Computed values

GaCdAsS in R3m was studied in r2SCAN, where its λ (r2SCAN, 0.05 holes/atom) equals 0.314, its logarithmic average phonon frequency ω_log at 0.05 holes per atom in r2SCAN equals 15.1 meV, its superconducting critical temperature Tc at a hole doping of 0.05 per atom (anisotropic theory, r2SCAN) equals 0.1 K and its superconducting Tc at 0.05 holes/atom (r2SCAN) equals 0.0 K.
HgAg2SiTe2Se2 in C2 was studied in r2SCAN, where its λ (r2SCAN, 0.05 holes/atom) equals 0.491, its logarithmic average phonon frequency ω_log at 0.05 holes per atom in r2SCAN equals 4.3 meV, its superconducting critical temperature Tc at a hole doping of 0.05 per atom (anisotropic theory, r2SCAN) equals 0.5 K and its superconducting Tc at 0.05 holes/atom (r2SCAN) equals 0.4 K.
Bi2GeTe4 in R3m was studied in r2SCAN, where its λ (r2SCAN, 0.05 holes/atom) equals 0.282, its logarithmic average phonon frequency ω_log at 0.05 holes per atom in r2SCAN equals 8.1 meV, its superconducting critical temperature Tc at a hole doping of 0.05 per atom (anisotropic theory, r2SCAN) equals 0.0 K and its superconducting Tc at 0.05 holes/atom (r2SCAN) equals 0.0 K.
Within r2SCAN, ZnGaAsS in R3m is found to have a λ (r2SCAN, 0.05 holes/atom) of 0.30, a logarithmic average phonon frequency ω_log at 0.05 holes per atom in r2SCAN of 16.2 meV, a superconducting critical temperature Tc at a hole doping of 0.05 per atom (anisotropic theory, r2SCAN) of 0.0 K and a superconducting Tc at 0.05 holes/atom (r2SCAN) of 0.0 K.
stannite Cu2CdSiTe4 in I-42m was studied in r2SCAN, where its λ (r2SCAN, 0.05 holes/atom) equals 0.14, its logarithmic average phonon frequency ω_log at 0.05 holes per atom in r2SCAN equals 9.9 meV, its superconducting critical temperature Tc at a hole doping of 0.05 per atom (anisotropic theory, r2SCAN) equals 0.0 K and its superconducting Tc at 0.05 holes/atom (r2SCAN) equals 0.0 K.
AlCdSbTe in R3m was studied in r2SCAN, where its λ (r2SCAN, 0.05 holes/atom) equals 0.263, its logarithmic average phonon frequency ω_log at 0.05 holes per atom in r2SCAN equals 11.4 meV, its superconducting critical temperature Tc at a hole doping of 0.05 per atom (anisotropic theory, r2SCAN) equals 0.0 K and its superconducting Tc at 0.05 holes/atom (r2SCAN) equals 0.0 K.
SnBeP2 in I-42d was studied in r2SCAN, where its λ (r2SCAN, 0.05 holes/atom) equals 0.274, its logarithmic average phonon frequency ω_log at 0.05 holes per atom in r2SCAN equals 31.7 meV, its superconducting critical temperature Tc at a hole doping of 0.05 per atom (anisotropic theory, r2SCAN) equals 0.0 K and its superconducting Tc at 0.05 holes/atom (r2SCAN) equals 0.0 K.
Within r2SCAN, MgB2C2 in Pnnm is found to have a λ (r2SCAN, 0.05 holes/atom) of 0.855, a logarithmic average phonon frequency ω_log at 0.05 holes per atom in r2SCAN of 69.3 meV, a superconducting critical temperature Tc at a hole doping of 0.05 per atom (anisotropic theory, r2SCAN) of 48.2 K and a superconducting Tc at 0.05 holes/atom (r2SCAN) of 42.6 K.
Within r2SCAN, InCd2AgSe4 in I-42m is found to have a λ (r2SCAN, 0.05 holes/atom) of 0.189, a logarithmic average phonon frequency ω_log at 0.05 holes per atom in r2SCAN of 6.0 meV, a superconducting critical temperature Tc at a hole doping of 0.05 per atom (anisotropic theory, r2SCAN) of 0.0 K and a superconducting Tc at 0.05 holes/atom (r2SCAN) of 0.0 K.
Al4GaSb5 in Imm2 was studied in r2SCAN, where its λ (r2SCAN, 0.05 holes/atom) equals 0.249, its logarithmic average phonon frequency ω_log at 0.05 holes per atom in r2SCAN equals 15.8 meV, its superconducting critical temperature Tc at a hole doping of 0.05 per atom (anisotropic theory, r2SCAN) equals 0.0 K and its superconducting Tc at 0.05 holes/atom (r2SCAN) equals 0.0 K.
Within r2SCAN, cinnabar-type HgSe is found to have a λ (r2SCAN, 0.05 holes/atom) of 0.202, a logarithmic average phonon frequency ω_log at 0.05 holes per atom in r2SCAN of 6.0 meV, a superconducting critical temperature Tc at a hole doping of 0.05 per atom (anisotropic theory, r2SCAN) of 0.0 K and a superconducting Tc at 0.05 holes/atom (r2SCAN) of 0.0 K.
Within r2SCAN, GaGeSe in R-3m is found to have a λ (r2SCAN, 0.05 holes/atom) of 0.336, a logarithmic average phonon frequency ω_log at 0.05 holes per atom in r2SCAN of 13.9 meV, a superconducting critical temperature Tc at a hole doping of 0.05 per atom (anisotropic theory, r2SCAN) of 0.6 K and a superconducting Tc at 0.05 holes/atom (r2SCAN) of 0.2 K.
Within r2SCAN, AgP2 in P21/c is found to have a λ (r2SCAN, 0.05 holes/atom) of 0.445, a logarithmic average phonon frequency ω_log at 0.05 holes per atom in r2SCAN of 13.7 meV, a superconducting critical temperature Tc at a hole doping of 0.05 per atom (anisotropic theory, r2SCAN) of 0.9 K and a superconducting Tc at 0.05 holes/atom (r2SCAN) of 0.9 K.
In the lab, SiC (phase not stated) shows a superconducting temperature of 1.4 K (heavily boron-doped). 6H-SiC in P6_3mc was studied in r2SCAN, where its λ (r2SCAN, 0.05 holes/atom) equals 0.268, its logarithmic average phonon frequency ω_log at 0.05 holes per atom in r2SCAN equals 59.7 meV, its superconducting critical temperature Tc at a hole doping of 0.05 per atom (anisotropic theory, r2SCAN) equals 0.0 K and its superconducting Tc at 0.05 holes/atom (r2SCAN) equals 0.0 K.
Within r2SCAN, HgAg2SiTe3Se in Cm is found to have a λ (r2SCAN, 0.05 holes/atom) of 0.335, a logarithmic average phonon frequency ω_log at 0.05 holes per atom in r2SCAN of 5.4 meV, a superconducting critical temperature Tc at a hole doping of 0.05 per atom (anisotropic theory, r2SCAN) of 0.0 K and a superconducting Tc at 0.05 holes/atom (r2SCAN) of 0.0 K.
GaTe in R3m was studied in r2SCAN, where its λ (r2SCAN, 0.05 holes/atom) equals 0.157, its logarithmic average phonon frequency ω_log at 0.05 holes per atom in r2SCAN equals 10.2 meV, its superconducting critical temperature Tc at a hole doping of 0.05 per atom (anisotropic theory, r2SCAN) equals 0.0 K and its superconducting Tc at 0.05 holes/atom (r2SCAN) equals 0.0 K.
AlInCu2Te4 in I-4 was studied in r2SCAN, where its λ (r2SCAN, 0.05 holes/atom) equals 0.13, its logarithmic average phonon frequency ω_log at 0.05 holes per atom in r2SCAN equals 9.1 meV, its superconducting critical temperature Tc at a hole doping of 0.05 per atom (anisotropic theory, r2SCAN) equals 0.0 K and its superconducting Tc at 0.05 holes/atom (r2SCAN) equals 0.0 K.
SbSiTe3 in R-3 was studied in r2SCAN, where its λ (r2SCAN, 0.05 holes/atom) equals 0.19, its logarithmic average phonon frequency ω_log at 0.05 holes per atom in r2SCAN equals 8.4 meV, its superconducting critical temperature Tc at a hole doping of 0.05 per atom (anisotropic theory, r2SCAN) equals 0.0 K and its superconducting Tc at 0.05 holes/atom (r2SCAN) equals 0.0 K.
Hg3TeS2 in Cc was studied in r2SCAN, where its λ (r2SCAN, 0.05 holes/atom) equals 0.215, its logarithmic average phonon frequency ω_log at 0.05 holes per atom in r2SCAN equals 5.6 meV, its superconducting critical temperature Tc at a hole doping of 0.05 per atom (anisotropic theory, r2SCAN) equals 0.0 K and its superconducting Tc at 0.05 holes/atom (r2SCAN) equals 0.0 K.
Hg2SnSiP4 in I-4 was studied in r2SCAN, where its λ (r2SCAN, 0.05 holes/atom) equals 0.345, its logarithmic average phonon frequency ω_log at 0.05 holes per atom in r2SCAN equals 14.4 meV, its superconducting critical temperature Tc at a hole doping of 0.05 per atom (anisotropic theory, r2SCAN) equals 0.2 K and its superconducting Tc at 0.05 holes/atom (r2SCAN) equals 0.2 K.
AlIn2P3 in I-4m2 was studied in r2SCAN, where its λ (r2SCAN, 0.05 holes/atom) equals 0.236, its logarithmic average phonon frequency ω_log at 0.05 holes per atom in r2SCAN equals 18.3 meV, its superconducting critical temperature Tc at a hole doping of 0.05 per atom (anisotropic theory, r2SCAN) equals 0.0 K and its superconducting Tc at 0.05 holes/atom (r2SCAN) equals 0.0 K.
Within r2SCAN, Bi2GeSe4 in R3m is found to have a λ (r2SCAN, 0.05 holes/atom) of 0.55, a logarithmic average phonon frequency ω_log at 0.05 holes per atom in r2SCAN of 8.6 meV, a superconducting critical temperature Tc at a hole doping of 0.05 per atom (anisotropic theory, r2SCAN) of 1.6 K and a superconducting Tc at 0.05 holes/atom (r2SCAN) of 1.5 K.
Within r2SCAN, CdCuAgSiTe4 in I-4 is found to have a λ (r2SCAN, 0.05 holes/atom) of 0.228, a logarithmic average phonon frequency ω_log at 0.05 holes per atom in r2SCAN of 8.6 meV, a superconducting critical temperature Tc at a hole doping of 0.05 per atom (anisotropic theory, r2SCAN) of 0.0 K and a superconducting Tc at 0.05 holes/atom (r2SCAN) of 0.0 K.
SnMgAsP in I2_12_12_1 was studied in r2SCAN, where its λ (r2SCAN, 0.05 holes/atom) equals 0.289, its logarithmic average phonon frequency ω_log at 0.05 holes per atom in r2SCAN equals 12.8 meV, its superconducting critical temperature Tc at a hole doping of 0.05 per atom (anisotropic theory, r2SCAN) equals 0.0 K and its superconducting Tc at 0.05 holes/atom (r2SCAN) equals 0.0 K.